Calculated properties

- Ta2CN in Cmc21, (110) surface, 12.4 Å film: HSE06 work function 2.9 eV
- Pd2Pt4Nb in C2/m, (100) slab, film 8.7 angstroms in thickness: PBEsol work function 4.9 eV
- Ni7Co2 in P-31m, (11-20) slab, film 8.5 angstroms in thickness: r2SCAN work function 4.6 eV
- ScGdSb in P4/nmm, (100) slab, film 8.6 angstroms in thickness: PBEsol work function 3.4 eV
- Co2Cu2In3Sb3 in P3m1, (11-20) slab, film 6.2 angstroms in thickness: LDA work function 4.4 eV
- La4AuAg2Ga in R-3m, (10-10) surface, 6.1 Å film: SG4 work function 2.9 eV
- BiGaPt2Hf2, (110) slab, thickness ≈ 9 Å, As substituted for the outermost Bi: r2SCAN work function 4.2 eV
- Nb2CSb in R-3m, (11-20) surface, 8.2 Å film: HSE12s work function 4.1 eV
- BaAg2GaGe in P4/nmm, (100) surface, 9.1 Å film: LDA work function 3.6 eV
- Hf5Zn3 in P4/mmm, (110) surface, 11.3 Å film: N12 work function 3.9 eV
- AgScAs2 in P4/nmm, (100) slab, film 9.6 angstroms in thickness: HSEsol work function 4.7 eV
- Mg3Ca4 in R-3, (10-10) slab, film 8.6 angstroms in thickness: HSE06 work function 3.0 eV
- HfSc4N5 in Immm, (010) slab, film 8.9 angstroms in thickness: r2SCAN (remark: doubtful) work function 2.2 eV
- InFeZr2, (110) slab, ~9 Å thick, indexed on the ordered crystal's axes: BEEF-vdW (remark: doubtful) work function 4.2 eV
- Fe3Co2 in I4/mmm, (001) surface, 14.1 Å film: HSE06 (remark: doubtful) work function 3.6 eV
- GaPdF6 in P-1, (010) slab, film 11.2 angstroms in thickness: r²SCAN+SOC work function 9.1 eV
- WZr2Si2 in P4/mbm, (100) slab, film 6.7 angstroms in thickness: r²SCAN+SOC work function 3.9 eV
- InAg8Au2 in C2/m, (100) slab, film 14.2 angstroms in thickness: HSE06 work function 4.4 eV
- Cu2Pt3W in P4/mmm, (101) slab, film 10.7 angstroms in thickness: PBEsol work function 5.1 eV
- Sc3La2 in R-3m, (11-20) slab, film 3.4 angstroms in thickness: HSEsol work function 2.7 eV
- Sb2S2Te in R3m, 2D sheet, 3-layer-thick film: r2SCAN (remark: doubtful) work function 4.0 eV
- AlMo2 in P-3m1, (10-11) slab, film 6.6 angstroms in thickness: r2SCAN work function 3.9 eV
- La2PtAs2 in P63/mmc, (10-10) surface, 15.0 Å film: GAM work function 3.0 eV
- AlGa2Ru3, (010) slab, around 13 Å thick, {110} surface in the parent cubic setting, substitutional Si on the outermost Ga sites: r2SCAN work function 4.8 eV
- Ti3Se2 in I4/mmm, sheet, 1 layer: mBEEF work function 4.4 eV
- Ga2Ni5Fe in I4/mmm, (100) slab, film 5.5 angstroms in thickness: PBEsol work function 4.7 eV
- Ga4V2Zr in I4/mmm, (101) slab, film 12.0 angstroms in thickness: HSE12s work function 4.6 eV
- BiCuBaAs in P4/nmm, (100) slab, film 4.4 angstroms in thickness: PBEsol (remark: doubtful) work function 4.0 eV
- Al2CuSe4 in I-42m, (101) slab, film 9.5 angstroms in thickness: optB86b-vdW work function 5.9 eV
- VPt3S2Se6 in Pm, sheet, 2 layers: rVV10 work function 5.2 eV
- CuSrGe in P63/mmc, (11-20) slab, film 4.1 angstroms in thickness: r²SCAN+SOC work function 3.2 eV
- PtTi2, (100) slab, thickness ≈ 8 Å, Cu substituted for the outermost Pt: PBEsol work function 3.5 eV